DFT results

| Crystal | Symmetry | Case | Method | Remark | Result |
|---|---|---|---|---|---|
| Cr2Co | Fd-3m, cubic | -0.5% biaxial strain in the (111) plane | WC | doubtful: the average over energy may be far from the value at the Fermi level itself, and can even change the other way | electronic DOS in a window of about ±0.2 eV centered on the Fermi energy 1.083 states/eV per atom |
| Ag4In | I4/m, tetragonal | - | LDA | doubtful: it includes the strain energy of another functional's geometry | formation enthalpy 0.0 eV per atom |
| CaIrGa3 | I4mm, tetragonal | - | PBEsol | - | B0 80 GPa |
| TiZrSn2As2 | P4mm, tetragonal | on the lattice of TiZrSn2Sb2 | HSE06 | - | lowest optical-branch frequency at the BZ center (negative for an imaginary mode) -54.56 cm-1 |
| SrLaRu | Cmcm, orthorhombic | - | PBEsol | without LO-TO splitting | highest-frequency Γ mode without LO–TO splitting 133 cm-1 |
| PtPd2 | Cmcm | -4.5% uniaxial strain along [001] | HSE06 | - | electronic DOS in a window of about ±0.2 eV centered on the Fermi energy 1.031 states/eV per atom |
| Ir5Ru3 | P4/mmm, tetragonal | - | r2SCAN+rVV10 | doubtful | electronic DOS in a window of about ±0.2 eV centered on the Fermi energy 0.850 states/eV per atom |
| LiSr2AgSb2 | P-6m2, hexagonal | - | HSE06 | - | theoretical energy gap 0.9 eV |
| TiRuSi2 | Pmn21, orthorhombic | - | r2SCAN-L | doubtful: it includes the strain energy of another functional's geometry | formation enthalpy -0.5 eV per atom |
| Co2HfSi2 | I4/mmm, tetragonal | -1% biaxial strain in the (110) plane | LAK | - | electronic DOS in a window of about ±0.2 eV centered on the Fermi energy 0.387 states/eV per atom |
| Sc3Sb2S | Immm, orthorhombic | on the lattice of Sc3As2S | r²SCAN | - | electronic DOS in a window of about ±0.2 eV centered on the Fermi energy 0.313 states/eV per atom |
| La4SnSe3 | I4/mmm | -0.8% uniaxial strain along [100] | r²SCAN | - | electronic DOS in a window of about ±0.2 eV centered on the Fermi energy 0.435 states/eV per atom; E_strained − E_unstrained 0.927 meV per atom; uniaxial stress (tension positive) -1.253 GPa |
| CsAuS | Cmcm | - | HSE06 | - | theoretical energy gap 2.8 eV |
| NbPd5Zn | P4/mmm, tetragonal | - | PBEsol | - | resistivity ρ at 300 K 7 μΩ cm |
| ordered PbSe0.2Te0.8 | C2/m, monoclinic | - | HSE06 | - | theoretical min. direct gap 1.085 eV |
| CuIn2 | P4/nmm, tetragonal | on the lattice of AuIn2 | vdW-DF-C09 | - | theoretical energy gap 0.0 eV |